* Ac4 Lu3 O12 Y1 in P-1: r²SCAN formation energy per atom -3.76 eV per atom
* RbLi3TiO4 in I4/m: r²SCAN formation energy per atom -2.50 eV per atom
* Cd1 Ge1 N2 in I-42d: GGA-PBEsol formation energy per atom -0.07 eV per atom
* Fe1 O2 Tl1 in Ima2: r²SCAN+U formation energy per atom -1.35 eV per atom
* Ba1 Ir2 in Fd-3m: r²SCAN formation energy per atom -0.12 eV per atom
* Ba1 Li1 S4 V1 in P4/nbm: GGA-PBE formation energy per atom -1.35 eV per atom
* Lu4BiO4Br in Imma: r²SCAN formation energy per atom -3.05 eV per atom
* Hg in Fd-3m: GGA-PBE formation energy per atom -0.01 eV per atom